First-principles data

1. gaseous CrCp(CO)(NO)⁺, doublet, cation of: carbonyl(cyclopentadienyl)(nitrosyl)chromium: B2GP-PLYP-D3(BJ)//ωB97X-D3(BJ) (remark: the quartet is spin-contaminated, so the true gap may differ much; a ground state's spin is unsure) electronic energy difference E(quartet) − E(doublet) -0.03 eV